First-principles data

We ran HSEsol on MgBe2Te3 (Cc) and found that its formation energy is -0.6 eV per atom.
We ran PBEsol on hexagonal KAu5 (P6/mmm, no. 191) and found that its formation energy is -0.2 eV per atom.
When orthorhombic CsAgF4 (Cmc21, no. 36) is calculated with r²SCAN+rVV10, the formation energy is -1.9 eV per atom.
When rhombohedral KNi2TiO3(AsO4) (R-3, no. 148) is calculated with r²SCAN+U, the formation energy is -2.0 eV per atom.
When tetragonal Li21Pd16H21 (I4/mmm, no. 139) is calculated with r2SCAN, the formation energy is -0.4 eV per atom.
We ran r2SCAN on rhombohedral Co3IrSb4S4 (R3, no. 146) and found that its formation energy is -0.4 eV per atom.
We ran r2SCAN on Nb14S5 (Pnma) and found that its formation energy is -0.6 eV per atom.
We ran r²SCAN+rVV10 on cubic K2CuAlF6 (Fm-3m, no. 225) and found that its formation energy is -3.1 eV per atom.